First-principles data

Q: What does scalar-relativistic r2SCAN give for an isolated pair of neutral H and Ir atoms (lowest electronic state found, spin-unrestricted)?
A: The expectation value of the total spin-squared operator S² at r = 0.07 Å is 2.00, the expectation value of the total spin-squared operator S² at r = 0.1 Å is 2.00, the expectation value of the total spin-squared operator S² at r = 0.125 Å is 2.00, the expectation value of the total spin-squared operator S² at r = 0.15 Å is 2.00, the expectation value of the total spin-squared operator S² at r = 0.2 Å is 2.00 and the expectation value of the total spin-squared operator S² at r = 0.25 Å is 2.00.

Q: What does r2SCAN + Boltzmann transport with a constant relaxation time give for SrPtSb [P-6m2] (r2SCAN structure) (remark: this method missed its lab check on Hall coefficients for a constant mean free path; without dispersion, so weakly bound layers or chains may lie too far apart; so anisotropic that a polycrystal's value can lie far from the mean)?
A: The initial slope dρ_H/dB of the ordinary Hall resistivity for B ∥ a at 295 K (negative if electron-like) is 2.20 ×10⁻¹⁰ m³/C, the normal Hall coefficient at 295 K in a weak magnetic field parallel to c (negative for n-type conduction) is 6.38 ×10⁻¹⁰ m³/C and the 295 K ordinary Hall coeff. (low field, avg. over directions, − for electrons, + for holes) is 3.59 ×10⁻¹⁰ m³/C.

Q: What does r2SCAN+rVV10 give for HfCp2Cl2 adsorbed on amorphous SiO2 with 4.1 OH per nm² (coverage 0.69 per nm², intact) (remark: one small patch, and a learned potential made the glass; the surface is metastable, as it has a lower form)?
A: The shortest O-H···Cl hydrogen bond length, from surface H to acceptor Cl is 2.19 Å, the largest change in hafnium-chlorine bond length on adsorption is 0.078 Å, the largest change in hafnium-carbon bond length on adsorption is -0.071 Å and the largest adsorption-induced change in C-C bond length is 0.014 Å.

Q: What does RPBE//rev-vdW-DF2 give for scission of surface-bound Co(PF₃)₄ into surface-bound Co(PF₃)₃ and PF₃ on the Al/Co termination of CoAl(110)?
A: The activation barrier relative to the adsorbed reactant is 0.04 eV.

Task: estimate the r2SCAN+rVV10 result for AlN(10-10), with one NH2 on each top Al and one H on each top N, after replacing 4.3 NH2 per nm² by Cl (cell area 0.93 nm²).
Answer: mean net atomic charge (Bader) before modification, surface Al that gains 1 added Cl neighbors 2.51 e, ⟨q_Bader⟩ after modification, surface Al coordinated by 1 added Cl 2.50 e, mean interatomic distance, prior to modification, along the Al–N back bonds that stay intact, for surface Al binding 1 added Cl 1.898 Å and ⟨d(Al–N)⟩ of the intact back bonds after modification for surface Al bonded to 1 of the added Cl atoms 1.872 Å

Task: estimate the r2SCAN+rVV10 result for a Cu monomer on a pseudomorphic Pd monolayer supported on Cu(100) (remark: the adatom is partly embedded, or the surface buckles under it; the added element's arrangement is assumed).
Answer: closest Pd separation at the energetically most favourable adsorption site 2.50 Å, adsorption height at the most stable site, measured from the clean surface's topmost atom 1.60 Å, Bader charge at the preferred adsorption site 0.24 e and magnitude of the Hirshfeld atomic spin population N↑ − N↓ of the adatom at the minimum-energy site 0.00 μ_B

Q: What does scalar-relativistic LDA give for a two-atom system of uncharged Ca and Lu in free space (lowest electronic state found, classical scattering, repulsive part of the potential, vs. center-of-mass energy) (remark: not checked against measurements)?
A: The σ_m at 100 eV is 4.18 Å², the σ_m at 300 eV is 2.57 Å², the σ_m at 1000 eV is 1.40 Å² and the σ_m at 3000 eV is 0.737 Å².

Task: estimate the HSE06 ΔSCF on r2SCAN geometries result for a complex of the O self-interstitial and Ga on the Zn site in InGaZnO₄ (indium gallium zinc oxide) [P2/m] (Ga and Zn ordered in rows, charge -1, on the O site with 2 Ga at 1.89 to 1.90 Å and 2 Zn at 1.99 to 2.34 Å, atom: Zn with 6 O at 1.99 to 2.25 Å, 2.0 Å from the defect) (remark: such values missed their lab check, which had only other elements).
Answer: Zn 2p BE shift vs. pristine crystal -0.77 eV

Q: What does rev-vdW-DF2//r2SCAN+rVV10 give for the reaction LaBr2* + F* → La vacancy + LaFBr2(g) at a top La atom (originally bonded to 9 F) on LaF₃(0001) (cell area 1.33 nm²) (remark: not checked against measurements)?
A: The ΔE_des of the etch product is 5.69 eV.

Q: What does rev-vdW-DF2 give for star-C4 adsorbed on Si-terminated tetragonal MoSi2(112) (star-C4: three bare carbon atoms around a fourth) (remark: the surface itself rearranges)?
A: The Bader charge on the adsorbate (net) is -4.43 e, the ΔΦ (after minus before adsorption) at one adsorbate per 1.24 nm² is 0.05 eV and the highest harmonic wavenumber of the adsorbate is 1248 cm-1.

Task: estimate the RPBE//rev-vdW-DF2 result for HCl adsorbed on Al/Ni-terminated NiAl(110) (remark: the same calculation in rev-vdW-DF2 missed its lab check).
Answer: binding energy to the surface (negative if bound) 0.00 eV

Task: estimate the r2SCAN with HSE06 band edges + a hydrogenic model with r2SCAN's band mass result for S substituting for N in Ta₃N₅ (tritantalum pentanitride) [Cmcm] (occupying 8f with 3 Ta neighbours at an average 2.01 Å) (remark: this method missed its lab check).
Answer: (+/0) donor level above the valence band 2.27 eV and (+/0) donor level below the conduction band 0.00 eV

Task: estimate the r2SCAN+rVV10 result for one tantalum atom on an unsupported 1H-MoTe₂ monolayer with a pair of tellurium vacancies stacked directly above one another in the two faces (at its adsorption site) (remark: this method missed its lab check).
Answer: out-of-plane distance from the centre plane of the sheet 1.63 Å

Task: estimate the DFT-LDA result for layered hexagonal (held flat) AlN with Gd on 8.33% of the cation sites (clamped to the wurtzite phase's (0001) plane at 0% biaxial strain, one quasi-random Al44Gd4N48 cell) (remark: not checked against measurements).
Answer: a 3.151 Å and cell length c 4.489 Å

Q: What does RPBE give for Ga2O3 [C2/m] (β-gallia-type structure, axes b < c < a, β = 104°, in biaxial tension in (010), equal strains in the plane, free along its normal) (remark: the structure may change to another form before the highest stress; past the first instability in r2SCAN)?
A: The average biaxial true stress at 10% equibiaxial strain is 15.7 GPa, the average biaxial true stress at 11% equibiaxial strain is 15.9 GPa, the average biaxial true stress at 12% equibiaxial strain is 16.2 GPa, the average biaxial true stress at 13.4% equibiaxial strain is 16.6 GPa, the average biaxial true stress at 14% equibiaxial strain is 16.7 GPa and the average biaxial true stress at 14.5% equibiaxial strain is 16.4 GPa.

Task: estimate the r2SCAN ΔSCF on r2SCAN+rVV10 geometries result for a C atom (bonded to 3 H and F) of intact adsorbed CH3F on clean Ru(0001) (surface coverage 0.99 nm⁻²) (remark: not checked against measurements).
Answer: C 1s XPS chemical shift vs. C bonded to 3 H and F in the free CH₃F molecule, corrected by adding the work function of the surface without the adsorbate -1.77 eV, initial-state part of the C 1s shift (relative to C bonded to 3 H and F in gaseous CH3F, after adding the adsorbate-free surface's work function) 1.08 eV and final-state (screening) part of the C 1s shift (relative to C bonded to 3 H and F in gaseous CH3F, after adding the adsorbate-free surface's work function) -2.85 eV

Q: What does transition-state theory on ωB97M-V//r2SCAN+rVV10 give for tetrakis(dimethylamido)hafnium adsorbed on a full inhibitor layer of acetylacetone (enol) (bound by Hacac + OH* → C5H7O2* + H2O; 3.3 per nm²), less one molecule per cell, on amorphous HfO₂ with 6.7×10¹⁴ OH/cm² (supercell area of 1.19 nm²) (remark: not checked against measurements; one patch of a glass that a learned potential made; with estimated vibrations)?
A: The Arrhenius E_a for molecular desorption at 250 °C is 0.75 eV, the log10[k_des,mol (s⁻¹)] at 150 °C is 10.2, the log10[k_des,mol (s⁻¹)] at 250 °C is 11.9 and the log10[k_des,mol (s⁻¹)] at 350 °C is 13.1.

Task: estimate the r2SCAN meta-GGA result for a Ga atom (bonded to 4 O; 3.57 Å from the defect) at an O vacancy holding one H (charge -1; as H on metal; the missing O was bonded to 2 In, 1 Ga and 1 Zn; nearest metals In at 1.8 Å, In at 1.9 Å, In at 2.7 Å, In at 3.3 Å and Ga at 3.6 Å) in amorphous 5:1:3 indium-gallium-zinc oxide (remark: not checked against measurements; a learned potential made the glass; it may ionize in a larger cell; metals trap two of the electrons, and in HSE06 such forms are almost never as stable as charge +1; without the cell's charged background, about 0.2 eV higher per unit of positive charge; with the core hole its sign may differ).
Answer: Ga 1s binding energy shift without final-state effects, relative to the Ga average in the defect-free film -0.22 eV and initial-state Ga 1s core-level binding energy shift relative to the same atom in the defect-free structure -0.08 eV

Q: What does RPBE ΔSCF on r2SCAN+rVV10 geometries give for an N atom (bonded to 2 H and C, and to Ir of the surface) of intact adsorbed aniline on clean Ir(111) (surface coverage 0.98 nm⁻²) (remark: not checked against measurements)?
A: The core-level N 1s binding-energy shift (relative to N bonded to 2 H and C in gaseous aniline, after adding the adsorbate-free surface's work function) is 0.47 eV.

Task: estimate the r2SCAN+rVV10 result for a surface Mo atom (bonded to 10 Mo, and to Hf of the adsorbate; 0.1 Å below the adsorbate-free surface's top heavy atom) beside intact adsorbed Hf(OMe)4 on clean Mo(110) (surface coverage 0.89 nm⁻²).
Answer: minimum bond distance r_min(Mo–Mo) 2.60 Å, Mo-Mo bond length (max) 3.29 Å and Mo–Hf bond length to the adsorbate 2.78 Å

Task: estimate the r2SCAN meta-GGA result for a complex of a Si-site vacancy and Ge substituting for Si in MnP-type nickel monosilicide [Pnma] (ground-state configuration along the migration path) (remark: a rival form or path lies close; not checked against measurements).
Answer: lowest principal value of the force dipole tensor (positive when it dilates the crystal) -6.5 eV, intermediate eigenvalue of the elastic dipole tensor (positive for lattice expansion) -4.1 eV and P_1 (elastic dipole principal values ordered P_1 ≥ P_2 ≥ P_3, positive for dilatation of the crystal) 2.5 eV

Task: estimate the optB88-vdW//rev-vdW-DF2 result for *(CH₃)₃CNH₂ → *(CH₃)₃CNH + *H on Mo₅Si₃(110) (Si-terminated) (remark: not checked against measurements).
Answer: Δ_rE for separately adsorbed species -0.88 eV

Q: What does r2SCAN+rVV10 give for Ag_5 cluster on an h-BN monolayer (no reaction with the surface) (remark: this method missed its lab check; the program warned about an electronic state)?
A: The energy of the heaped or upright form less the flat-lying form is 0.29 eV.

Q: What does a collision-limit estimate on r2SCAN-D4//PBE0-D3(BJ) give for the gas-phase reaction TeCl(NHtBu) → TeCl + NHtBu (remark: not checked against measurements; spin-orbit coupling is treated only roughly)?
A: The upper-bound log10 k(p→∞) at 200 °C, with k in s⁻¹ is -4.2, the upper-bound log10 k(p→∞) at 300 °C, with k in s⁻¹ is -0.2 and the upper-bound log10 k(p→∞) at 400 °C, with k in s⁻¹ is 2.6.